alpha-NbPd3 | vdW-DF3-opt1 | density of states within about 0.4 eV of the Fermi level: 0.518 states/eV per atom
FeNi14Si [P4/mmm], neutral Ni vacancy (site 5 of 5), 32-atom cell | GGA-PBEsol | density of states within about 0.4 eV of the Fermi level: 1.313 states/eV per atom | spin polarisation near the Fermi level: -44.48 % | net spin moment of the cell: 17.74 μB | largest spin moment on one atom: 2.800 μB
zirconium vanadium carbide (Zr3V3C) [Fd-3m, no. 227], Sn replacing vanadium (Sn(V)) (site 2 of 2), 1 in 12 | GGA-PBEsol | density of states within about 0.4 eV of the Fermi level: 1.172 states/eV per atom
Sc6SnGeN [F-43m, no. 216] | SCAN | density of states within about 0.4 eV of the Fermi level: 1.010 states/eV per atom
Au13Cu3 intermetallic [Amm2, no. 38] | r2SCAN+SOC | density of states within about 0.4 eV of the Fermi level: 0.276 states/eV per atom
Ca2LaIn9 intermetallic [P4/mmm, no. 123], Hg replacing In (Hg(In)) (site 4 of 4), 1 in 18 | BEEF-vdW | density of states within about 0.4 eV of the Fermi level: 0.528 states/eV per atom
ordered RuCl2.5I0.5 [Amm2, no. 38] | BEEF-vdW | density of states within about 0.4 eV of the Fermi level: 0.739 states/eV per atom
Pd2Au3Cu intermetallic [C2/m, no. 12], Ag replacing Pd (Ag(Pd)) (site 1 of 3), 1 in 12 | r²SCAN | density of states within about 0.4 eV of the Fermi level: 0.363 states/eV per atom
LaY2Ir7Cu2 intermetallic [C2/m, no. 12] | BEEF-vdW | density of states within about 0.4 eV of the Fermi level: 0.730 states/eV per atom
barium bismuth selenide (Ba8Bi5Se) [I-4, no. 82], neutral Bi-site vacancy (V(Bi)) (site 1 of 2), 28-atom cell | r2SCAN+SOC | density of states within about 0.4 eV of the Fermi level: 0.127 states/eV per atom
hafnium nickel silicide (HfNi4Si2) [P42/mnm, no. 136] | r2SCAN+rVV10 | density of states within about 0.4 eV of the Fermi level: 0.717 states/eV per atom
Sr2Rh4Sn3Bi [P-4m2], neutral Sn vacancy (5-fold site), 30-atom cell | HSEsol | density of states within about 0.4 eV of the Fermi level: 0.407 states/eV per atom